DFT results

- Ca2MnO3 in Immm: r2SCAN+U hole mass (along a) 2.4 m_e, hole mass (along c) 13 m_e